According to ωB97M-V//ωB97X-D3(BJ), gaseous Ru(CO)4(py) (name: tetracarbonyl(pyridine)ruthenium) has a Ru(4d) character of the hole left by vertical ionisation of 49 %, a C(2p) character of the hole left by vertical ionisation of 21 %, an O(2p) character of the hole left by vertical ionisation of 14 %, a C(2s) character of the hole left by vertical ionisation of 10 %, a residual weight of the vertically ionized orbital after projecting out the occupied free-atom shells of 5 % and a √⟨r²⟩ of the orbital emptied upon vertical ionization of 1.8 Å.
At the HSE06 on r2SCAN geometries level, an In atom (bonded to 6 O at 2.05 to 2.43 Å) in amorphous form of In2O3 (defect-free, quenched sample 7) (remark: such values missed their lab check, which had only other elements; a learned potential made the glass) shows a C_Q (e²qQ/h) of ¹¹⁵In of -335 MHz.